r²SCAN gives P4 Y5 (space group I4/m) a volumetric mass density of 4.22 g/cm³, a cohesion energy of 5.45 eV atom⁻¹ and a N(EF) of 0.254 per eV per atom.
r²SCAN predicts that Fe5 Na2 O8 (space group P1) has a volumetric mass density of 3.73 g/cm³, a signed distance to the hull of all other phases (positive above) of 80 meV atom⁻¹ and a cohesion energy of 4.86 eV atom⁻¹.
r2SCAN+rVV10 predicts that semi-Heusler copper manganese antimonide has a volumetric mass density of 7.18 g/cm³, a signed distance to the hull of all other phases (positive above) of 39 meV atom⁻¹, a cohesion energy of 3.58 eV atom⁻¹ and a N(EF) of 0.07 per eV per atom.
r2SCAN+U predicts that FeV2O5 (space group P1) has a volumetric mass density of 4.87 g/cm³.
r²SCAN predicts that Cs2 Ni1 Te2 (space group P1̄) has a volumetric mass density of 4.64 g/cm³, a signed distance to the hull of all other phases (positive above) of 52 meV atom⁻¹ and a cohesion energy of 2.92 eV atom⁻¹.
r²SCAN predicts that Bi3 Sr2 (space group I4/mmm) has a volumetric mass density of 7.14 g/cm³, a signed distance to the hull of all other phases (positive above) of 120 meV atom⁻¹, a cohesion energy of 2.81 eV atom⁻¹ and a N(EF) of 0.51 per eV per atom.
HSE predicts that Co1 Dy2 O6 Tc1 (space group P2₁/c) has a volumetric mass density of 8.27 g/cm³.
r2SCAN+rVV10 gives vacancy-ordered double perovskite cesium hexabromopalladate (space group Fm3̄m) a volumetric mass density of 4.80 g/cm³, a signed distance to the hull of all other phases (positive above) of -57 meV atom⁻¹ and a cohesion energy of 2.85 eV atom⁻¹.